{"compound": "(001)-oriented polar orthorhombic Hf0.5Zr0.5O2 film (space group Pca2_1) between two short-circuited RuAl(110) electrodes", "system": "8 cation planes thick, ordered alloy, CsCl-type RuAl strained to fit the film, abrupt single-domain model, polarization counted from cubic fluorite, with 1/2 N added for each outermost cation at its top interface, polarized away from the top interface, at the interface that the polarization points away from", "method": "r²SCAN+rVV10", "remark": "not checked against measurements", "area-normalised count of contacts from film nitrogen to electrode ruthenium [per nm²]": 7.6, "smallest interatomic separation between film-side N and electrode-side Ru [Å]": 2.02, "mean contact distance between the film's nitrogen and the electrode's ruthenium atoms [Å]": 2.18, "area-normalised count of contacts from film oxygen to electrode ruthenium [per nm²]": 10.1, "smallest interatomic separation between film-side O and electrode-side Ru [Å]": 2.08, "mean contact distance between the film's oxygen and the electrode's ruthenium atoms [Å]": 2.27}